Simulation summary

Ta₂PdTe₆ in C2/m; optB88-vdW; average DOS within approximately ±0.4 eV of the Fermi level: 0.300 states/eV per atom
KRb₄H₅ in R3̄m; DFT (PBEsol) (remark: doubtful); directionally averaged hole effective mass (harmonic mean): 0.858 m0